First-principles data

Within r2SCAN+D3(BJ), a sheet of rhombohedral GeP (R3m, no. 160) (thickness of 2 layers) is found to have a cleavage energy of 0.32 J/m².
Within HISS+SOC, YZrMo4 (F-43m) is found to have a density of states N(E) averaged over approximately EF ± 0.4 eV of 0.726 states/eV per atom.
Within rev-vdW-DF2, a sheet of monoclinic ordered WS1.5Te0.5 (P2/m, no. 10) (thickness of 2 layers) is found to have a calculated direct gap Eg,dir of 1.369 eV.
W3P2N (R32) was studied in PBEsol, where its aggregate compressional wave velocity VP equals 5.566 km s⁻¹, its shear sound speed (polycrystalline) equals 2.711 km s⁻¹ and its θD from the mean sound velocity equals 386.0 K.
Within r²SCAN, Li5Y3 (Amm2) (remark: doubtful) is found to have a V/N of 25.5 A^3/atom.
A (110) slab of cubic ordered RuGe0.5Si0.5 (Fm-3m, no. 225) (thickness t = 4.2 Å) was studied in r²SCAN, where its work function φ equals 4.74 eV.
HfTi4N4 (I4/m) was studied in SevenNet-0 (machine-learned potential), where its formation energy equals -1.66 eV/atom.
monoclinic OsHCl6 (C2/m, no. 12) was studied in mBEEF, where its highest spin magnetic moment among all atomic sites equals 1.921 μ_B.
Within r2SCAN+D3(BJ)-ATM, a (11-20) slab of rhombohedral AlRuLa2O6 (R-3, no. 148) (thickness t = 8.3 Å) is found to have a highest spin magnetic moment among all atomic sites of 0.655 μ_B.
Within HSEsol, a (100) slab of orthorhombic BiCuSF2 (Cmcm, no. 63) (thickness t = 5.8 Å) is found to have a conduction band minimum below the vacuum level of 3.73 eV.
Within PET-MAD-S 1.6 (machine-learned potential), neutral Va_Ca (site 2 of 2) in trigonal ordered CaAuP0.5Sb0.5 (P3m1, no. 156) (24-atom cell, chemical potentials of the pure elements) is found to have a formation energy of 3.04 eV.
A neutral La vacancy (14-fold site) in La5In2As (I4/mcm) (32-atom cell) was studied in HSE06, where its density of states N(E) averaged over approximately EF ± 0.4 eV equals 0.661 states/eV per atom.
Within HSE06, neutral Va_N (next to 2 Al and 2 Ga) in monoclinic ordered Ga1.5Al0.5NAs (Pm, no. 6) (32-atom cell, chemical potentials of the pure elements) (remark: doubtful: it includes the strain energy of another functional's geometry) is found to have a formation energy of 0.89 eV.
The (100) surface of AgBiF4 (I41md) (11.5 Å film) was studied in PBEsol, where its valence band maximum below the vacuum level equals 5.84 eV.
Within r²SCAN, Hf substituting for Ta in TaWCr2 (P4/mmm) (12.5% Hf) is found to have a unit cell dimension a of 4.312 Å, a c-axis lattice parameter of 3.049 Å, a ⟨dNN⟩ (dopant site, 8-fold coordination) of 2.667 Å and a change in cell volume per atom of 0.483 %.
Within PET-OMAD-S (machine-learned potential), Sc_Mo (site 1 of 2) in δ3-MoN (on 1 of 16 sublattice sites) is found to have an energy of substitution of -2.27 eV.